DFT results

* Ni₃Cu₃Zn₂B (P6̄2m): DFT-r2SCAN colour CIELAB (L*) 82, colour CIELAB (a*) -5, colour CIELAB (b*) 5, colour CIELAB (C*) 7
* HfTaCN (R3m): DFT-r2SCAN colour CIELAB (L*) 89, colour CIELAB (a*) -6, colour CIELAB (b*) 26, colour CIELAB (C*) 26
* NaMg₄Pd₅ (P4/mmm): DFT-r2SCAN colour CIELAB (L*) 84, colour CIELAB (a*) 0.00, colour CIELAB (b*) 6, colour CIELAB (C*) 6
* Pd6Cu2Sn (C2/m): DFT-r2SCAN colour CIELAB (L*) 84, colour CIELAB (a*) 0.00, colour CIELAB (b*) 5, colour CIELAB (C*) 5
* Ru₂Zn₂P (P4/mbm): DFT-r2SCAN colour CIELAB (L*) 73, colour CIELAB (a*) 6, colour CIELAB (b*) -2, colour CIELAB (C*) 6
* SrMg₄AgIn₂ (R3̄m): DFT-r2SCAN colour CIELAB (L*) 89, colour CIELAB (a*) -1, colour CIELAB (b*) -3, colour CIELAB (C*) 3
* Ni₅AuAl₆ (Cmmm): DFT-r2SCAN colour CIELAB (L*) 73, colour CIELAB (a*) -6, colour CIELAB (b*) -9, colour CIELAB (C*) 11
* Sc₂Zn₅Ga (Cmcm): DFT-r2SCAN colour CIELAB (L*) 77, colour CIELAB (a*) 4, colour CIELAB (b*) 9, colour CIELAB (C*) 10
* Sr2CrReO6 (Fm-3m): r2SCAN+U colour CIELAB (L*) 50, colour CIELAB (a*) 2, colour CIELAB (b*) -16, colour CIELAB (C*) 16
* TaRhIr (P6₃/mmc): DFT-r2SCAN colour CIELAB (L*) 80, colour CIELAB (a*) -3, colour CIELAB (b*) 2, colour CIELAB (C*) 4
* Au₃Zn₇ (C2/m): DFT-r2SCAN colour CIELAB (L*) 91, colour CIELAB (a*) 0.00, colour CIELAB (b*) 2, colour CIELAB (C*) 2
* Ni₃Tl₂S₂ (R3̄m): DFT-r2SCAN colour CIELAB (L*) 72, colour CIELAB (a*) 3, colour CIELAB (b*) -1, colour CIELAB (C*) 3
* Y₅Ni₂Te₂ (Cmcm): r2SCAN+rVV10 colour CIELAB (L*) 69, colour CIELAB (a*) 2, colour CIELAB (b*) 4, colour CIELAB (C*) 4
* La5YMg2 (I4/mmm): DFT-r2SCAN colour CIELAB (L*) 85, colour CIELAB (a*) 1, colour CIELAB (b*) 0.00, colour CIELAB (C*) 1
* Cr₅MnSi₂ (P4̄m2): DFT-r2SCAN colour CIELAB (L*) 81, colour CIELAB (a*) 0.00, colour CIELAB (b*) 0.00, colour CIELAB (C*) 1
* Y₂Cu₅Al₅ (Pmmm): DFT-r2SCAN colour CIELAB (L*) 78, colour CIELAB (a*) 0.00, colour CIELAB (b*) -1, colour CIELAB (C*) 1
* Ca3LaMg4 (P4/mmm): DFT-r2SCAN colour CIELAB (L*) 81, colour CIELAB (a*) 3, colour CIELAB (b*) 1, colour CIELAB (C*) 3
* Y₂MgC (P6₃/mmc): DFT-r2SCAN colour CIELAB (L*) 73, colour CIELAB (a*) 2, colour CIELAB (b*) 11, colour CIELAB (C*) 11
* LaPt₂GaSi (P4/nmm): DFT-r2SCAN colour CIELAB (L*) 75, colour CIELAB (a*) 3, colour CIELAB (b*) 6, colour CIELAB (C*) 7
* NbMnRuGe (F4̄3m): DFT-r2SCAN colour CIELAB (L*) 82, colour CIELAB (a*) -4, colour CIELAB (b*) 6, colour CIELAB (C*) 7
* Mg₃Rh₂ (P4/mbm): DFT-r2SCAN colour CIELAB (L*) 77, colour CIELAB (a*) 3, colour CIELAB (b*) 5, colour CIELAB (C*) 6
* Sr2MgPt2Sn3 (Cm): DFT-r2SCAN colour CIELAB (L*) 75, colour CIELAB (a*) 0.00, colour CIELAB (b*) 1, colour CIELAB (C*) 1
* Sc₂Rh₅AgB₂ (P4/mbm): DFT-r2SCAN colour CIELAB (L*) 79, colour CIELAB (a*) 1, colour CIELAB (b*) 4, colour CIELAB (C*) 4
* Sc₃Fe₇B₂ (R3̄m): DFT-r2SCAN colour CIELAB (L*) 79, colour CIELAB (a*) 2, colour CIELAB (b*) 3, colour CIELAB (C*) 3
* Ba₂AgTl₃ (Cm): DFT-r2SCAN colour CIELAB (L*) 79, colour CIELAB (a*) 1, colour CIELAB (b*) -1, colour CIELAB (C*) 2
* FeRhPt₆ (P4/mmm): DFT-r2SCAN colour CIELAB (L*) 87, colour CIELAB (a*) 0.00, colour CIELAB (b*) 0.00, colour CIELAB (C*) 1
* Ba3Fe2GaO9 (P-3m1): r2SCAN+U colour CIELAB (L*) 51, colour CIELAB (a*) 5, colour CIELAB (b*) -5, colour CIELAB (C*) 7
* Pt3Zn2Ga (P-3m1): DFT-r2SCAN colour CIELAB (L*) 76, colour CIELAB (a*) 6, colour CIELAB (b*) 13, colour CIELAB (C*) 15
* CoNi₂Pt (I4/mmm): DFT-r2SCAN colour CIELAB (L*) 86, colour CIELAB (a*) 0.00, colour CIELAB (b*) -1, colour CIELAB (C*) 1
* Ba₂Pd₄GaSn (P3̄m1): DFT-r2SCAN colour CIELAB (L*) 73, colour CIELAB (a*) -1, colour CIELAB (b*) 2, colour CIELAB (C*) 2
* EuFe₂Si₂ (I4/mmm): DFT-r2SCAN colour CIELAB (L*) 75, colour CIELAB (a*) 0.00, colour CIELAB (b*) 5, colour CIELAB (C*) 5
* Y₆P₂TeS₃ (C2/m): DFT-r2SCAN colour CIELAB (L*) 48, colour CIELAB (a*) 27, colour CIELAB (b*) 0.00, colour CIELAB (C*) 27